Crystal, Symmetry, Method, Remark, Result
Sr2MnSF4, P63/mmc, r2SCAN+U, -, computed least direct gap 3.85 eV
Li2Ag4O3, C2/m, r2SCAN, -, computed least direct gap 1.27 eV
gallium tantalate, I41md, r2SCANh, -, computed least direct gap 3.85 eV; density 8.09 g/cm³; energy above competing phases 40 meV/atom
ν-dysprosium borate, -, PBE, 4f levels left out, computed least direct gap 5.36 eV